First-principles data

[DFT-PBEsol] TlOCl, Br-for-Cl substitution in a sheet, 1 of 8 replaced: theoretical width of the largest electronic gap close to EF = 1.151 eV, theoretical energy of the lowest unoccupied state relative to the highest occupied state = 1.151 eV
[LC-ωPBE] chalcopyrite CuInS2: theoretical width of the largest electronic gap close to EF = 5.990 eV, theoretical energy of the lowest unoccupied state relative to the highest occupied state = 5.990 eV [experimental value: band gap 1.5 eV (chalcopyrite)]
[HLE17] K2MgC2O6 (space group R-3m), neutral Mg monovacancy, supercell of 44 atoms: theoretical width of the largest electronic gap close to EF = 5.221 eV, theoretical energy of the lowest unoccupied state relative to the highest occupied state = 0.076 eV
[DFT-HSE06] CsKZnSn (space group P2_1/m), Si-for-Sn substitution, 1 of 8 replaced: theoretical width of the largest electronic gap close to EF = 0.560 eV, theoretical energy of the lowest unoccupied state relative to the highest occupied state = 0.560 eV